DFT results

Task: estimate the PBEsol result for Ni substituting for Mn in MnTiO3 (R3c) (1 in 8).
Answer: computed max. energy gap near E_F 0.390 eV and computed energy separation between the highest filled and lowest empty states 0.390 eV

Task: estimate the MACE-MPA-0 (machine-learned potential) result for ordered Mg0.6Zn0.4O (C2/m, no. 12).
Answer: bulk elastic modulus 159 GPa

Q: What does EAM (force field) give for Co3Pd (Pmm2, no. 25)?
A: The isotropic shear modulus μ (Hill approximation) is 55.71 GPa, the Young's modulus (Voigt–Reuss–Hill average) is 151.4 GPa and the isotropic Poisson ratio (VRH) is 0.359.

Q: What does MACE-MPA-0 (machine-learned potential) give for Ta3AsP2 (Cm, no. 8)?
A: The bulk elastic modulus is 206 GPa.

Task: estimate the PBEsol result for SnSi3 (Fmm2) (remark: doubtful: it includes the strain energy of another functional's geometry).
Answer: enthalpy of mixing ΔH_mix with respect to pure I4/mmm silicon and I4/mmm tin 87.61 meV/atom

Q: What does PBEsol give for Ga substituting for Si (site 1 of 2) in Mn3Fe3Si2 (P-6m2) (25% Ga)?
A: The length of lattice vector a is 4.996 angstrom, the unit-cell parameter c is 4.052 angstrom, the mean dopant-site bond length (CN = 12) is 2.517 angstrom and the per-atom volume change ΔV/V_0 is 1.918 %.

Q: What does PBEsol give for a neutral O vacancy defect (site 1 of 3) in ordered Ba0.2Sr0.8O (Immm, no. 71) (30 atoms per supercell)?
A: The average outward displacement of the defect's nearest neighbors is 0.088 angstrom and the maximum atomic displacement in the host lattice is 0.103 angstrom.

Q: What does BLYP give for a (001)-oriented surface of rock-salt yttrium mononitride (Fm-3m, no. 225) (7.3 Å slab)?
A: The CBM depth below vacuum is 2.13 eV.

Q: What does revPBE+D3(BJ) give for SnZnSe2 (R3m, no. 160) (remark: doubtful: it includes the strain energy of another functional's geometry)?
A: The formation energy per atom is -0.38 eV/atom.

Task: estimate the PBE result for ordered Al0.5In0.5P0.5As0.5 (Cm, no. 8).
Answer: formation energy per atom -0.40 eV/atom

Q: What does PBE+D3(BJ) give for ordered AlP0.875Sb0.125 (Cm, no. 8)?
A: The mean atomic volume is 21.4 Å³ per atom.

Task: estimate the PBEsol result for W substituting for Cr in Rb3Cr2Cl9 (P63/mmc, no. 194) (on 1 of 4 sublattice sites) (remark: doubtful).
Answer: computed max. energy gap near E_F 0.545 eV and computed energy separation between the highest filled and lowest empty states 0.366 eV